DFT results

shorted metal-ferroelectric-metal structure of Pca2_1 Hf0.5Zr0.5O2(001) with W(110) as top and bottom electrodes, 8 cation planes thick, ordered alloy, bcc W strained to fit the film, abrupt single-domain model, polarization counted from cubic fluorite, with Zr in place of all the outermost cations at its top interface / LDA on r²SCAN+rVV10 geometries (remark: not checked against measurements) / up-minus-down polarization difference in n-type SBH, averaged over both electrodes: 0.01 eV / ΔE (Pup state minus P_down state): -0.02 J/m²
a shorted capacitor of polar (Pca21) Hf0.5Zr0.5O2 (001) between Ti-ended TiN(111) electrodes, 8 cation planes thick, ordered alloy, rock-salt TiN strained to fit the film, abrupt single-domain model, polarization counted from cubic fluorite, with 1/2 O added for each outermost cation at its top interface / RPBE on r²SCAN+rVV10 geometries (remark: not checked against measurements; electrons in the film probably pin an interface's barrier) / up-minus-down polarization difference in n-type SBH, averaged over both electrodes: 0.09 eV
short-circuited capacitor of tetragonal P4mm PbZr0.5Ti0.5O3(001) with Rh-terminated RhAl(001) electrodes, 16 cation planes thick, ending in (Zr,Ti)O2 below and PbO above, ordered alloy, CsCl-type RhAl strained to fit the film, abrupt single-domain model / TASK on r²SCAN+rVV10 geometries (remark: not checked against measurements; the electrode is strained by up to 5.2%; a band edge is near the Fermi level in r2SCAN+rVV10, so carriers may spill into the film) / up-minus-down polarization difference in n-type SBH, averaged over both electrodes: 0.54 eV
MFM capacitor at 0 V (ferroelectric: Pca21 Hf0.5Zr0.5O2 (001), both electrodes: Si-terminated CoSi2 (001)), 8 cation planes thick, ordered alloy, fluorite-type CoSi2 strained to fit the film, abrupt single-domain model, polarization counted from cubic fluorite, with 1/2 O removed and 1/2 N added for each outermost cation at its top interface / PBEsol on r²SCAN+rVV10 geometries (remark: not checked against measurements; the electrode is strained by up to 5.1%) / up-minus-down polarization difference in n-type SBH, averaged over both electrodes: 0.27 eV / ΔE (Pup state minus P_down state): 0.14 J/m²